Simulation summary

Q: What does the RPA on formation and cohesion (on r2SCAN's orbitals) give for HfZr2N (Cmc21)?
A: The cohesive energy in the random-phase approximation is 6.72 eV/atom.

Task: estimate the r2SCAN+rVV10 result for the (101) face of MgSb2O6 (magnesium antimonate) (P42/mnm, no. 136).
Answer: surface energy per unit area 1.82 J/m^2

Q: What does DFT (r2SCAN) give for the (0001) surface of ThIr3 (R-3m)?
A: The electron work function is 3.12 eV.

Q: What does DFT (r2SCAN) give for CuSc2Si3 (Fmmm, no. 69)?
A: The ρ_calc is 4.00 g cm⁻³, the decomposition energy (negative if stable) is 16 meV atom⁻¹, the atomization energy per atom is 4.97 eV/atom and the N(EF) is 0.29 per eV per atom.

Task: estimate the r2SCAN, against HSE06's band edges result for Mn on Al's site in Ga3AlN4 (Cm).
Answer: defect donor level below the conduction band edge 2.26 eV, acceptor level position above Ev 2.13 eV and depth of the deepest CTL from the closest band edge 1.60 eV

Q: What does DFT (r2SCAN) give for Ba4Nb14O23 (Cmmm, no. 65)?
A: The total magnetic moment per atom is 0.00 Bohr magnetons per atom.

Q: What does DFT (r2SCAN) give for GeRb2Se3 (P-1, no. 2)?
A: The heat of formation is -1.03 eV/atom.

Task: estimate the DFT (r2SCAN) result for Al3Cu2Tb (P6/mmm, no. 191).
Answer: volume 16.4 Å³ per atom

Task: estimate the DFT (r2SCAN) result for Si at infinite dilution in MoNZr (P4/nmm, no. 129).
Answer: solution energy of Si relative to its pure element 0.54 eV, Si solution enthalpy at saturation 1.85 eV and volume change per Si solute atom -3.4 Å3

Task: estimate the DFT (r2SCAN) result for GeSi2O6 (C2/c).
Answer: G-modulus 84 GPa and elastic modulus 209 GPa

Task: estimate the DFT (r2SCAN) result for PbPt5Si (P4/mmm, no. 123).
Answer: G-modulus 58 GPa and elastic modulus 159 GPa

Task: estimate the DD-RSH-CAM with spin-orbit coupling result for CaWN3 (C2/m).
Answer: theoretical DD-RSH-CAM minimum direct gap minus fundamental gap 0.03 eV

Task: estimate the r2SCAN, from the Fermi surface result for Fe3Ni13 (P4/mmm, no. 123).
Answer: directionally averaged Drude plasma energy 6.07 eV

Task: estimate the hybrid DFT (HSE06) result for Ag3BiSe3 (R3c, no. 161).
Answer: theoretical lowest direct bandgap 1.65 eV

Q: What does r2SCAN+rVV10 give for ordered AlAs0.25P0.75 (Amm2, no. 38)?
A: The total magnetic moment per atom is 0.00 Bohr magnetons per atom.

Q: What does DFT (r2SCAN) give for Se4SiZn2 (I-4, no. 82)?
A: The theoretical bandgap energy is 2.26 eV.

Task: estimate the DFT (r2SCAN) result for LiSr2Zn (Amm2, no. 38).
Answer: G-modulus 8 GPa and elastic modulus 21 GPa

Task: estimate the derived from the filling of voids (a learned potential's choice of filling) result for K3U4O12 (Im-3m).
Answer: gravimetric capacity when filled with Li 21 mAh/g

Task: estimate the r2SCAN+rVV10 result for Au2BaS4Sn (C2221, no. 20).
Answer: G-modulus 15 GPa and elastic modulus 41 GPa

Task: estimate the DFT (r2SCAN) result for FeGaGe (Fddd, no. 70).
Answer: heat of formation 0.03 eV/atom

Task: estimate the DFT (r2SCAN) result for cubic double perovskite Ba2MoO6Y.
Answer: total magnetic moment per atom 0.10 Bohr magnetons per atom

Task: estimate the r2SCAN+rVV10 result for a (100)-oriented Ag2SeTe2 surface (R-3m, no. 166).
Answer: surface energy per unit area 0.44 J/m^2

Task: estimate the DFT (r2SCAN) result for Cu3Li4Ni3O16Te2 (C2, no. 5).
Answer: theoretical bandgap energy 0.25 eV

Task: estimate the DFT (r2SCAN) result for a neutral Ni vacancy in Ni3Zn (Pm-3m).
Answer: change in net magnetic moment per vacancy -0.34 μB